Calculated properties

Compound; Symmetry; Case; Functional; Remark; Result
Ag2HgGeS2Te2; #42; (110) surface, 9.0 Å thick layer; SevenNet-0 (machine-learned potential); doubtful: the cells may differ in a second way, such as a distortion that only some of them made, so their differences needn't come from the stated change; γ_surf 0.20 J/m2
TaNbPdS6; #8; -; r²SCAN+D3(BJ); -; ΔHf -1.05 eV atom⁻¹
Ni2SnSb; -; (010) surface slab, film thickness ~10 Å, plane indexed on the ordered lattice, Au replacing the outermost Sn atoms; LDA; -; work function Φ 4.85 eV
Ti4IrCo; #123; Mg substituting for Ti (next to 4 Co, 1 Ir and 9 Ti), 1/16 substitution; r²SCAN; -; substitution energy E_sub 1.37 eV
Sn3S4Se2; #146; -; HISS; -; computed band-gap energy 2.31 eV
AlSiO3; #162; (10-10) surface, 8.2 Å thick layer; r²SCAN+D4; -; γ_surf 1.70 J/m2
LiLa2FeO6; #148; -; TASK; not the ground state; "computed width of the largest electronic gap close to EF 1.502 eV; computed ε(lowest unoccupied) − ε(highest occupied) 1.502 eV"
TaWMo2Se8; #44; Al substituting for Mo, 1/4 substitution; rev-vdW-DF2; doubtful: it includes the strain energy of another functional's geometry; substitution energy E_sub 2.45 eV
YCo5; #191; -; PBEsol; -; computed band-gap energy 0.00 eV
ZrTe; -; (110) surface slab, with a thickness of about 10 Å; PBEsol; -; "a-axis lattice constant 6.935 Å; b-axis length 8.231 Å; average nearest-neighbor distance 2.822 Å; thickness d from the bottommost to the topmost atom 9.958 Å"
K2MgCoH6; #164; -; PET-OMat-S (machine-learned potential); -; "elastic modulus C44 9.26 GPa; Poisson's ratio νH in the Hill approximation 0.189; speed of sound (longitudinal, polycrystalline) 4.421 km s⁻¹; polycrystalline shear wave velocity 2.739 km s⁻¹; Debye temperature (elastic) 369.2 K"
Ba2IrO4; I4/mmm; (001) surface, 6.6 Å film; PBEsol; -; density of states within about 0.2 eV of the Fermi energy 0.518 states/eV per atom